Calculated properties

Within HSE, H substituting for O (next to 1 Cu and 2 Mo) in CuMoO4-III (P-1) (12.5% H) (remark: not the ground state; doubtful) is found to have a calculated largest Eg near the Fermi energy of 1.535 eV.
The neutral point defect Arᵢ in Rb₂ZrBr₆ (I4/m) (36-atom cell) was studied in r2SCAN+rVV10, where its calculated largest Eg near the Fermi energy equals 3.045 eV and its calculated energy gap between occupied and unoccupied states equals 3.045 eV.
Within HSE, S substituting for O (4-fold site) in LuTaO4 (P2/c) (1 in 16) is found to have a calculated largest Eg near the Fermi energy of 4.959 eV and a calculated energy gap between occupied and unoccupied states of 4.959 eV.
UMnO₄ (Imma) was studied in TASK, where its calculated largest Eg near the Fermi energy equals 0.231 eV and its calculated energy gap between occupied and unoccupied states equals 0.062 eV.
Within r²SCAN, double perovskite Sr₂CoNbO₆ (Fm-3m) is found to have a calculated largest Eg near the Fermi energy of 1.493 eV and a calculated energy gap between occupied and unoccupied states of 1.493 eV.
The neutral point defect Se_Si in Na₂BaSiSe₄ (I-42m) (32-atom cell) was studied in r²SCAN, where its calculated largest Eg near the Fermi energy equals 1.444 eV and its calculated energy gap between occupied and unoccupied states equals 1.444 eV.
Within LDA, the point defect Br_N in CuBC₄N₄ (P-43m) (1 in 16) (remark: doubtful) is found to have a calculated largest Eg near the Fermi energy of 1.699 eV.
Within HSE, Mn substituting for Ag in RbKAg2Te2 (P-3m1) (1 in 8) (remark: doubtful: the moment doesn't fit the electron count, so bands are partly filled on this k-mesh) is found to have a calculated largest Eg near the Fermi energy of 0.955 eV, a calculated energy gap between occupied and unoccupied states of 0.000 eV, a net magnetic moment of the simulation cell (spin only) of 4.251 μ_B and a maximum site-projected spin moment of 4.075 μ_B.
Within HSE, the point defect Ga_Zn in ZnAl₂Te₄ (P-42m) (1 in 4) is found to have a calculated largest Eg near the Fermi energy of 1.405 eV and a calculated energy gap between occupied and unoccupied states of 0.000 eV.
Within HSE, the point defect Ti_Nb in SrAlNbO₅ (C2/c) (1 in 4) is found to have a calculated largest Eg near the Fermi energy of 3.811 eV, a calculated energy gap between occupied and unoccupied states of 0.398 eV, a net magnetic moment of the simulation cell (spin only) of 1 μ_B and a maximum site-projected spin moment of 0.216 μ_B.
Within r2SCAN+D3(BJ), a neutral S vacancy (next to 4 Zn) in CdZn4S2Te3 (Cm) (30-atom cell) is found to have a calculated largest Eg near the Fermi energy of 1.270 eV and a calculated energy gap between occupied and unoccupied states of 1.270 eV.
Within DD-r2SCANH, the point defect Ni_Cu (site 2 of 2) in CuBiO₂ (P-1) (1 in 6) is found to have a calculated largest Eg near the Fermi energy of 1.750 eV, a calculated energy gap between occupied and unoccupied states of 1.750 eV, a net magnetic moment of the simulation cell (spin only) of 1 μ_B and a maximum site-projected spin moment of 0.990 μ_B.